First-principles data

intermetallic Mg2PdAl [#194], wavelength: 532, thickness: 10 by GGA-PBEsol → chroma C* 8, share of sunlight that a flat surface absorbs 34 %, transmittance of daylight through a film 10 nm thick 27 %, width of the hyperbolic range of photon energy 0.39 eV, contrast of the reflectance between polarisations at 532 nm 10 points
intermetallic Hg2Cd [#191], wavelength: 708, thickness: 10 by r²SCAN → chroma C* 6, share of sunlight that a flat surface absorbs 27 %, share of daylight that a film 10 nm thick passes 15 %, width of the hyperbolic range of photon energy 0.00 eV
Heusler LuPd2In, wavelength: 633, thickness: 10 by GGA-PBEsol → chroma C* 34, share of sunlight that a flat surface absorbs 34 %, share of daylight that a film 10 nm thick passes 57 %, width of the hyperbolic range of photon energy 0.00 eV
LuTe3 (lutetium tritelluride) [#63], wavelength: 633, thickness: 10 by r²SCAN → chroma C* 29, share of sunlight that a flat surface absorbs 41 %, transmittance of daylight through a film 10 nm thick 71 %, width of the hyperbolic range of photon energy 2.01 eV, contrast of the reflectance between polarisations at 633 nm 57 points
intermetallic V2Pd [#129], wavelength: 633, thickness: 10 by GGA-PBEsol → chroma C* 3, share of sunlight that a flat surface absorbs 34 %, transmittance of daylight through a film 10 nm thick 15 %, width of the hyperbolic range of photon energy 0.00 eV, contrast of the reflectance between polarisations at 633 nm 5 points, mean absorption of a small sphere in water from 400 to 700 nm 9.6 μm² per μm³
HfAsTe [#71], wavelength: 633, thickness: 10 by r2SCAN+D4 → chroma C* 4, share of sunlight that a flat surface absorbs 52 %, share of daylight that a film 10 nm thick passes 35 %, width of the hyperbolic range of photon energy 0.00 eV
tin niobium sulfide (SnNbS2) [#166], wavelength: 633, thickness: 10 by GGA-PBE → chroma C* 11, share of sunlight that a flat surface absorbs 38 %, share of daylight that a film 10 nm thick passes 44 %, width of the hyperbolic range of photon energy 0.18 eV
Lu4NH4 [#164], wavelength: 633, thickness: 10 by GGA-PBE → chroma C* 10, share of sunlight that a flat surface absorbs 55 %, transmittance of daylight through a film 10 nm thick 59 %, width of the hyperbolic range of photon energy 0.09 eV, contrast of the reflectance between polarisations at 633 nm 13 points